Computed values

crystal & system & theory & pre-modification mean Bader charge of surface Si that becomes bonded to 1 added H [e] & post-modification mean Bader charge of surface Si bound to 1 added H [e] & ⟨d(Si–Si)⟩ of the intact back bonds before modification for surface Si bonded to 1 of the added H atoms [Å] & mean d(Si–Si) of intact back bonds, post-modification, surface Si with 1 added H [Å] \\
\hline
initially bare Si(100), with buckled dimers (p(2×2)), after adsorbing 6.8 H per nm² & 1.18 nm² cell & r2SCAN+rVV10 & -0.01 & 0.68 & 2.352 & 2.373 \\